InSc3N2As2 [P3m1]; r2SCAN+SOC; D(E) averaged from about 0.2 eV below to about 0.2 eV above EF: 0.389 states/eV per atom
rhombohedral N9 Sb1 [R-3, no. 148], at 4 GPa; r2SCAN+D3(BJ); lowest zone-center optical phonon frequency (negative if imaginary): 79.13 cm-1
AgCNS [R3m], +1.5% uniaxial strain along [1-100]; r2SCAN; a-axis lattice constant: 4.285 Å; cell parameter along the c axis: 17.41 Å; crystal density: 3.027 g/cm3; mean nearest-neighbour distance: 1.545 Å; min. S–1NN distance: 1.656 Å; longest center-to-vertex distance in the S coordination polyhedron: 1.656 Å [experiment: unstrained AgCNS (C2/c): density = 3.746 g/cm³]
tetragonal Cd1 Ni2 Si2 [I4/mmm, no. 139]; PBEsol (remark: without LO-TO splitting); top zone-centre optical mode: 465 cm-1